r²SCAN+rVV10 run on CrLiSe2 (R-3m, rhombohedral), (11-20)-oriented surface, 14.6 Å film finished: surface energy = 1.04 J/m2
PET-OMat-S (machine-learned potential) run on Al2N4ScY (R3m, rhombohedral) finished: bulk modulus = 195 GPa